Crystal, System, Functional, Remark, "Co 2p3/2 binding energy (referenced to the Fermi level, calibrated to one measured line) [eV]"
adsorbate-free Co(0001), "surface Co atom (bonded to H and 9 Co, and to Ge of the adsorbate; 0.1 Å above the adsorbate-free surface's top heavy atom; one of 3 alike) beside reacted GeH4 (split into GeH (on Co) and 3 × H (on Co)), surface concentration Γ = 1.19 nm⁻²", RPBE ΔSCF on r2SCAN+rVV10 geometries, "its lab check passed, but had no case like this; its calibration, in a metal, may not carry over; other products may be lower; about the mean of a spin-split line", 778.19
"CoSi2(111) without adsorbates, its outer trilayer consisting of one Co plane between two Si planes", "surface Co atom (bonded to H and 7 Si; 0.5 Å below the adsorbate-free surface's top heavy atom) beside reacted SiHMe3 (split into C3H9Si (on Co) and H (on Co and Si)), surface concentration Γ = 0.91 nm⁻²", RPBE ΔSCF on r2SCAN+rVV10 geometries, "its lab check passed, but had no case like this; its calibration, in a metal, may not carry over; other products may be lower", 778.50